First-principles data

solid Hf(C11H19O4)2(OtBu)2 (C11H19O4 has SMILES CC(C)(C)OC(=O)C=C([O-])OC(C)(C)C), molecular crystal, space group P-1, 4 formula units per primitive cell, hypothetical packing copied from the Zr analogue, an ordered model of a disordered crystal by rev-vdW-DF2 => ρ_calc 1.377 g/cm³
interstitial O in a stack of amorphous HfO2 between W(110) electrodes, 2.2 Å from the electrode's outer plane at interface 2, 8.8×10¹³ per cm² by DFT-HSE06 (remark: one site in one model; includes another atom's leaving its site; includes a wider rearrangement of the stack; another form of the defect shifts it differently; only its sign was checked against measurements) => electron barrier shift (positive for an increase in effective work function) 0.13 eV
gaseous SnBrI, name: bromoiodotin by binary-encounter-Bethe (BEB) theory on Hartree-Fock orbitals with an ωB97M-V threshold (remark: not checked against measurements) => maximum of the total ionization cross section σ_ion(E) for electron collisions 13.6 Å², electron energy at the ionization cross section maximum 54 eV
gaseous GeOBr, name: bromooxogermanium by ωB97X-D3(BJ) => germanium–oxygen distance 1.650 Å, germanium–bromine distance 2.316 Å, bond angle ∠(Br–Ge–O) 120 deg
bare alpha-Al2O3 (0001), surface O atom (bonded to H and 3 Al; 0.1 Å below the adsorbate-free surface's top heavy atom) beside reacted HCl (split into Cl (on Al) and H (on O)), coverage 0.73 per nm² by PBEsol ΔSCF on r²SCAN+rVV10 geometries (remark: its lab check passed, but had no case like this; other products may be lower) => O 1s BE (vs. E_vac of the adsorbate-free surface, one-point calibration to experiment) 537.95 eV, oxygen 1s core-electron binding energy shift (ΔCEBE) from the same level in the substrate 2.49 eV
amorphous multicomponent oxide with In, Ga and Zn cations in a mole ratio of 3:1:1, Zn atom (bonded to 4 O; 2.91 Å from the defect) at interstitial H (charge +1; as a hydroxyl; nearest metals In at 2.6 Å, Zn at 2.7 Å, In at 2.7 Å, Ga at 2.7 Å and In at 2.8 Å) by DFT-r2SCAN (remark: not checked against measurements; a learned potential made the glass; without the cell's charged background, about 0.2 eV higher per unit of positive charge; with the core hole its sign may differ) => initial-state ΔBE(Zn 1s) vs. the Zn mean in the defect-free film 0.20 eV, initial-state Zn 1s core-level binding energy shift relative to the same atom in the defect-free structure 0.03 eV
the reaction SiCl* → Cl* + Si* on Si-terminated tetragonal MoSi2(112) by rev-vdW-DF2 (remark: the saddle has no imaginary mode on a rigid slab; the saddle is mainly another motion than the bond's breaking) => stretched Si-Cl bond length in the TS geometry (bond breaking) 2.22 Å, Bader charge on the adsorbate in the transition state (net) -0.16 e, ZPE difference between transition state and initial state -0.02 eV
α-cristobalite SiO2(101) terminated by 4.9 non-geminal single silanol groups per nm², reaction O-BCl2* + H2O → O-BCl(OH)* + HCl (co-reactant's ligand exchange; following O-H* + BCl3 → O-BCl2* + HCl; the grafted B is bonded to one O of the surface), 1.63 nm² cell by HSE06-D3(BJ)//r²SCAN+rVV10 (remark: not checked against measurements) => binding energy before reaction (negative if bound) -0.94 eV, net reaction energy including product desorption, from separated reactants to separated products -0.45 eV, overall reaction energy at the best site found, separated reactants to separated products -0.62 eV, E_rxn with the gaseous product still adsorbed, relative to the separated reactants -0.89 eV, desorption energy of the gas-phase product 0.44 eV
amorphous multicomponent oxide with In, Ga and Zn cations in a mole ratio of 2:1:2, O atom (neighbours Ga at 1.85 Å (which has 4 O), Zn at 1.92 Å (4 O), Zn at 2.15 Å (4 O), Zn at 2.19 Å (4 O); 3.6 Å from the defect) at an O vacancy holding one H (charge -1; as H on metal; the missing O was bonded to 1 In, 1 Ga and 1 Zn; nearest metals Ga at 1.8 Å, Zn at 2.0 Å, In at 2.5 Å, Zn at 3.0 Å and Zn at 3.3 Å) by r²SCAN ΔSCF (remark: not checked against measurements; a learned potential made the glass; it may ionize in a larger cell; metals trap two of the electrons, and in HSE06 such forms are almost never as stable as charge +1; includes a lasting rearrangement of the glass; without the cell's charged background, about 0.2 eV higher per unit of positive charge) => O 1s BE shift vs. mean O BE of the defect-free film 0.63 eV
Hf0.5Zr0.5O2:(Al,Ta) in the polar Pca2₁ phase, on 3.12% and 3.12% of cation sites respectively, stress-free, one quasi-random Hf15Zr15AlTaO64 cell by r²SCAN+rVV10 (remark: not checked against measurements) => tr(ε_∞)/3 4.88
gas-phase dissociation MgH(OiPr) → Mg(OiPr) + H by PBE0-D3(BJ)//ωB97X-D3(BJ) (remark: not checked against measurements) => bond cleavage energy at 0 K 2.76 eV
RhSi (space group P213), suspended 1.07 nm diameter [110]-oriented nanowire, 46 atoms per repeat, as Rh23Si23 by DFT-r2SCAN (remark: not checked against measurements) => E − E_bulk per atom at 0 K 0.580 eV per atom, effective surface energy γ_eff at 0 K (excess energy per nominal area) 1.93 J m-2
O vacancy in amorphous In–Zn–O with a cation ratio In:Zn of 5:1, 174-atom sample no. 1, Fermi level at the conduction band minimum, against ½O2 by HISS (remark: a learned potential made the glass; not checked against measurements) => combined formation (lowest) and long-range migration energy, E_f + E_b, in the +2 charge state 3.34 eV
gaseous C2F5COF, name: pentafluoropropionyl fluoride by ωB97M-V//ωB97X-D3(BJ) => ΔE_relax (cation, neutral geometry → cation geometry) -0.61 eV
the second intermediate in the aqueous cleavage of the W-O bond of WO2(OH)-OWO2OH (a cluster model of WO3) by HF2⁻, 3 further explicit waters, etchant at 1 mol/L, a path on which the metal first binds the new group; at this point: with the bond whole and a new group other than water on the metal by B3LYP-D4/C-PCM => distance between the central W and the leaving O 1.939 Å
wurtzite GaN (space group P63mc), Ca on Ga's site next to interstitial H, net spin 1 μB at charge +1 and 0 μB at charge 0 by HISS (remark: this method missed its lab check) => (+1/0) defect level above the top of the valence band 0.40 eV, (+1/0) defect level below the bottom of the conduction band 3.66 eV
hexagonal La2O3 (space group P-3m1), silicon-oxygen pair (Si_La–O_i), in its lowest form at each charge by DFT-HSE06 (remark: not checked against measurements) => ΔE_f (q = -1, E_F = E_VBM) at a hydrostatic volume change ΔV/V_0 = -1.5% 95 meV, ΔE_f (q = -1, E_F = E_VBM) at a hydrostatic volume change ΔV/V_0 = +1.5% -107 meV, E_form(ε_biax = -2%) − E_form(ε_biax = 0), (001) plane, q = -1, E_F = E_V -326 meV, E_form(ε_biax = +2%) − E_form(ε_biax = 0), (001) plane, q = -1, E_F = E_V 8 meV, formation enthalpy change of the defect in charge state -1 with uniaxial loading along [100] to -1% strain, preferred orientation, Fermi energy at the valence-band edge -121 meV, formation enthalpy change of the defect in charge state -1 with uniaxial loading along [100] to +1% strain, preferred orientation, Fermi energy at the valence-band edge -48 meV
interstitial H at the metastable form of the Σ5 (310)[001] symmetric tilt grain boundary in θ-CuAl2, one solute atom per 0.91 nm² by DFT-PBEsol (remark: not checked against measurements; a lower structure may exist) => Rice-Wang change in cleavage work per impurity atom (negative when embrittling), impurity left in place on cleavage -0.15 eV
CH3CHCHC_ads → CH2CHCHC_ads + H_ads on silicon-terminated CoSi2(111) by harmonic transition-state theory on optB88-vdW//rev-vdW-DF2 (remark: the same calculation in rev-vdW-DF2 missed its lab check on barriers) => log10 k_fwd (s⁻¹) at 200 °C 1.7, log10 k_fwd (s⁻¹) at 300 °C 3.7, log10 k_fwd (s⁻¹) at 400 °C 5.2, log10 of the reverse rate constant in s⁻¹ at 300 °C, per site at unit coverages 6.1
InGaZnO4 (amorphous, low density, 5.24 g/cm³), Zn atom (bonded to 4 O at 1.89 to 2.02 Å), defect-free, quenched sample 3 by HSE06 on r²SCAN geometries (remark: such values missed their lab check; a learned potential made the glass) => ⁶⁷Zn quadrupolar coupling constant C_Q 22.5 MHz
gas-phase reaction LaCp2(OH) → LaCp2 + OH by a collision-limit estimate on CCSD(T)//PBE0-D3(BJ) (remark: not checked against measurements; a large T1 diagnostic) => maximum possible log10 k∞ at 200 °C, k∞ in s⁻¹ -41.3, maximum possible log10 k∞ at 300 °C, k∞ in s⁻¹ -31.2, maximum possible log10 k∞ at 400 °C, k∞ in s⁻¹ -24.2
rutile TiO2 with 1 Al for Ti and 1 Ta for Ti in 8 formula units, lowest arrangement found, (110) film clamped to the lattice of IrO2, space group Cm, the ideal rutile cell's axes a ≤ b, single domain at 0 K and fixed strain by DFT (LDA) (remark: the same calculation in r2SCAN+rVV10 missed its lab check; for one orientation of the dopants; the cell is polar, so this may be a frozen ferroelectric's response; undoped rutile TiO2 comes out much too soft) => Tr(ε_static)/3 163, out-of-plane static κ 94.1, static κ along the a axis 156, b-axis static dielectric constant 156, static dielectric tensor component ε_cc 176
IrAl3 (space group P63/mmc), carbon in an interstitial position by PBEsol + defect scattering theory (remark: not checked against measurements; the lattice has imaginary phonons in one or more functionals; may depend on the cell's size; spin-orbit coupling would change it) => average residual resistivity per at.% over crystal directions, dilute limit 35.1 μΩ cm per at.%
amorphous Si-O-C network in which 9% of the atoms are C and none are H (model stoichiometry Si42C10O64), reaction Si-O + NH3 → Si-NH2 + H-O of one molecule with one Si-O bond, at one 1.66 Å bond picked as typical, with the attacked Si bonded to 3 O and 1 C, and the leaving O to 2 Si at an angle of 129° to the bond by r²SCAN+rVV10 (remark: this method missed its lab check on reaction energies; the glass is a bond-switching model) => reaction Gibbs energy at 25 °C and 1 bar partial pressure of each gas 1.52 eV, reaction Gibbs energy at 400 °C and 1 bar partial pressure of each gas 2.17 eV, reaction Gibbs energy at 900 °C and 1 bar partial pressure of each gas 2.99 eV
free-standing (010) slab of polar orthorhombic (Pca21) HfO2 with 4 cation layers, polar axis c, with 2 H2O taken up on each face per 26 Å² cell by r²SCAN+rVV10 (remark: not checked against measurements) => mean nearest-neighbor cation–anion distance in cation layer 1 from the surface (two-face average) 2.119 Å, mean nearest-neighbor cation–anion distance in cation layer 2 from the surface (two-face average) 2.133 Å
monoclinic P21/c Hf0.5Zr0.5O2 with 3.12% cation-site Ba doping and 1.56% of O sites vacant for charge compensation, clamped to the polar phase's (111) plane at +2% biaxial strain, in its own lowest orientation, one quasi-random Zr16Hf15BaO63 cell by DFT-PBEsol (remark: not checked against measurements) => shortest pseudocubic lattice parameter 4.957 Å, intermediate edge length of the pseudocubic cell 5.131 Å, largest pseudocubic lattice parameter 5.327 Å
gaseous RuHCl3, name: trichlorohydridoruthenium by B2GP-PLYP-D3(BJ)//ωB97X-D3(BJ) (remark: not checked against measurements; a ground state's spin is unsure; spin-contaminated) => electron affinity (vertical) 2.51 eV, electron affinity (adiabatic) 3.15 eV, vertical electron detachment energy of the anion 3.50 eV
single Rh atom on freestanding graphene containing a C monovacancy at 4% biaxial tension, where it lands by r²SCAN+rVV10 (remark: this method missed its lab check) => out-of-plane distance from the centre plane of the sheet 0.98 Å
gallium zinc oxide (amorphous, 1 Ga per 1 Zn), H atom (neighbours Ga at 1.64 Å (which has 3 O), Zn at 1.96 Å (3 O); nearest O at 2.82 and 2.84 Å) at an O vacancy holding one H (charge 0; as H on metal; the missing O was bonded to 2 Ga and 1 Zn; nearest metals Ga at 1.8 Å, Zn at 2.0 Å, Ga at 2.9 Å, Zn at 3.0 Å and Zn at 3.1 Å) by DFT-r2SCAN (remark: a learned potential made the glass; this form is never the stable one in HSE06) => spin-up minus spin-down s-electron count in the atomic PAW sphere 0.005 electrons
adsorbed SiH3CH3 on Si-terminated Mo3Si(110) by rev-vdW-DF2 (remark: this method missed its lab check) => adsorption energy E_ads (negative = bound) -1.43 eV, ΔE_f (vs. CH4(g), SiH4(g), H2(g)) -1.18 eV
amorphous multicomponent oxide with In, Ga and Zn cations in a mole ratio of 2:1:1, Ga atom (with a share of the trapped electrons; neighbours O at 1.88, 1.92 and 1.99 Å; nearest metal Zn at 2.55 Å; 1.58 Å from the defect) at an O vacancy holding one H (charge -1; as H on metal; the missing O was bonded to 1 Ga and 2 Zn; nearest metals Zn at 1.6 Å, Ga at 1.6 Å, Zn at 2.2 Å, Zn at 2.6 Å and In at 3.3 Å) by HSE06 on r²SCAN geometries (remark: such values missed their lab check; a learned potential made the glass; the structure isn't a minimum in HSE06; it may ionize in a larger cell; metals trap two of the electrons, and in HSE06 such forms are almost never as stable as charge +1) => ⁷¹Ga quadrupole coupling constant (C_Q) -21.0 MHz, quadrupole asymmetry parameter η 0.77
cubic GaAs, gallium-site ruthenium by DD-RSH-CAM (remark: not converged with the cell's size; spin-orbit coupling matters here, and is left out; less sure for a partly filled d or f shell) => (0/−1) defect level above the top of the valence band 1.32 eV, (0/−1) defect level below the bottom of the conduction band 0.26 eV